Calculated properties

Q: What does r²SCAN give for hexagonal Mg2Ni?
A: The Ni 3d PDOS at E_F (states/eV/Ni atom) is 0.49.

Q: What does r2SCAN+U shifted to the HSE06 gap give for Rb2NiPd3F12 in C2, No. 5?
A: The refractive index in the long-wavelength limit is 1.77, the electronic dielectric constant is 3.12, the real refractive index (589 nm) is 1.91, the static electronic birefringence is 0.169, the birefringence at 589 nm is 0.309 and the direct absorption edge (α = 1 μm⁻¹) is 2.62 eV.

Q: What does r²SCAN give for ScBeB14 in Imma, No. 74?
A: The computed VBM–CBM gap is 0.0 eV.

Task: estimate the r²SCAN result for FrTlCuF6 in Imma, No. 74.
Answer: c-axis electron effective mass 1.6 mₑ, electron effective mass along b 1.7 mₑ and effective mass of electrons along the crystallographic a axis 1.9 mₑ

Task: estimate the r²SCAN result for HfZrZn2 in Fm-3m, No. 225.
Answer: K_0 120 GPa

Task: estimate the r²SCAN result for Cs2NaTlF6 in Fm-3m, No. 225.
Answer: EFG V_zz (Cs) 0.00 ×10²¹ V/m², EFG V_zz (Na) 0.00 ×10²¹ V/m², EFG V_zz (Tl) 0.00 ×10²¹ V/m², EFG V_zz (F) 9.75 ×10²¹ V/m² and asymmetry parameter of the electric field gradient at F 0.00

Q: What does r²SCAN give for Nb2Co3Pt2 in C2/m, No. 12?
A: The average volume of niobium atoms by Bader partitioning is 12.4 Å3, the average volume of cobalt atoms by Bader partitioning is 12.0 Å3 and the average volume of platinum atoms by Bader partitioning is 18.3 Å3.

Task: estimate the r²SCAN result for CuScS2 in P2/m.
Answer: hole effective mass at 12° from the a axis 0.60 mₑ, hole effective mass at 12° from the normal to the ab plane 0.83 mₑ and hole effective mass along [010] 1.3 mₑ